[MS-B86bl] S4Sb6Te5 (C2/m, monoclinic) (remark: doubtful: it includes the strain energy of another functional's geometry): E_form = -0.08 eV atom⁻¹
[optB86b-vdW] CdGa2La2Zn2 (C2/m, monoclinic) (remark: doubtful: it includes the strain energy of another functional's geometry): E_form = -0.49 eV atom⁻¹
[HSE12s] KRhF6 (R-3), (11-20) surface, 7.5 Å film: calculated Eg = 2.55 eV
[DFT (r2SCAN)] Ca4Pd3Rh (P4/mmm, tetragonal), neutral Ca monovacancy, 32-atom cell, from the pure elements (remark: doubtful): defect formation enthalpy ΔHf = 3.05 eV
[DFT-LDA] Mg4YAu5 (P4/mmm), Al substituting for Mg (next to 8 Au and 6 Mg), 1 in 16: DOS within ~0.4 eV of EF = 0.384 states/eV per atom
[DFT (r2SCAN)] PtNi4CuAl4 (Amm2), (010) surface, 7.6 Å film: vacuum work function = 4.84 eV
[hybrid DFT (HSE06)] MgLi2SiSe3S (Cm): cell volume per atom = 22.4 A^3/atom
[BEEF-vdW] Ti3AlC (R-3m), Br substituting for C, 1 in 7: DOS within ~0.4 eV of EF = 0.874 states/eV per atom